First-principles data

r2SCAN predicts that Sr2ZnO2Cl2 (I4/mmm) has a mean electron mass of 0.40 m_e. PBEsol+D3 predicts that trigonal Al3AsP2 (P3m1, No. 156) has a mean electron mass of 0.31 m_e. HSE06 predicts that Y2CS (P63/mmc) has a mean electron mass of 0.27 m_e. BLYP predicts that tetragonal AgGa5S4Se4 (P-42m, No. 111) (remark: doubtful: the gap is so narrow that the bands may be inverted) has a mean electron mass of 0.17 m_e. PBEsol predicts that TiSi2C3 (P3m1) (remark: doubtful) has a mean electron mass of 0.82 m_e. PBEsol gives monoclinic Mg2OS3Zr (Cm, No. 8) (remark: doubtful) a mean electron mass of 1.57 m_e. r2SCAN+D3(BJ)-ATM gives tetragonal La2MgO6Si (I4/m, No. 87) a mean electron mass of 0.60 m_e. PBEsol gives monoclinic Cd2Pb2S3Te (Cm, No. 8) a mean electron mass of 0.26 m_e. r2SCAN+D3(BJ) predicts that monoclinic CaO8P2Zr (C2/m, No. 12) has a mean electron mass of 1.65 m_e. r2SCAN gives K2Mg2AsP (P4mm) (1 + 1 superlattice) a mean electron mass of 0.20 m_e. HSE03 gives MgCd2ZnSe4 (R3m) a mean electron mass of 0.13 m_e. HISS gives AgCuGa2S2Te2 (C2) a mean electron mass of 0.18 m_e. rVV10 gives monoclinic CaClO (C2/m, No. 12) (remark: doubtful) a mean electron mass of 1.32 m_e. HSE06 predicts that tetragonal MnO6SnSr2 (I4/m, No. 87) (remark: doubtful) has a mean electron mass of 0.48 m_e. rev-vdW-DF2 gives monoclinic Br4Cl2HfIn2 (C2/m, No. 12) a mean electron mass of 1.33 m_e. PBEsol gives rhombohedral AlIn2N4Sc (R-3m, No. 166) a mean electron mass of 0.49 m_e. SOGGA predicts that rhombohedral BeMg3Se4 (R3m, No. 160) has a mean electron mass of 0.19 m_e. rVV10 gives monoclinic SOCl2 (thionyl dichloride) (P21/m, No. 11) (remark: doubtful) a mean electron mass of 5.34 m_e. PBEsol predicts that hexagonal CdCsP (P63/mmc, No. 194) has a mean electron mass of 0.05 m_e. PBEsol predicts that orthorhombic ordered Cs0.5Rb0.5S (Pmc21, No. 26) has a mean electron mass of 0.97 m_e. r2SCAN predicts that monoclinic AcAs4K2LaLi4 (C2/m, No. 12) (remark: doubtful) has a mean electron mass of 0.77 m_e. mBEEF predicts that cubic AlAuLiSc (F-43m, No. 216) has a mean electron mass of 0.73 m_e. r2SCAN gives monoclinic HgSeTeZn (Cm, No. 8) (remark: doubtful: the gap is so narrow that the bands may be inverted) a mean electron mass of 0.04 m_e. r2SCAN+D3(BJ) gives monoclinic Cd4MgS3Te2 (Cm, No. 8) a mean electron mass of 0.15 m_e. r2SCAN+D3(BJ) predicts that triclinic GeI4Si3Te4 (P1, No. 1) has a mean electron mass of 0.22 m_e. LDA gives B3N2P (I-4m2) a mean electron mass of 0.42 m_e. BLYP gives cubic Be2H6Ru (Fm-3m, No. 225) (remark: doubtful) a mean electron mass of 0.76 m_e. r2SCAN+rVV10 gives BaMgH2O2At2 (Cm) a mean electron mass of 0.27 m_e. TASK predicts that trigonal AlAs3GaIn (P3m1, No. 156) has a mean electron mass of 0.09 m_e. PBEsol gives monoclinic ClInLa2S4 (C2/m, No. 12) a mean electron mass of 0.24 m_e. PBEsol predicts that tetragonal AlLiS4Sn (I-4, No. 82) has a mean electron mass of 0.43 m_e. optB88-vdW gives SrZnB2O5 (C2) a mean electron mass of 0.50 m_e.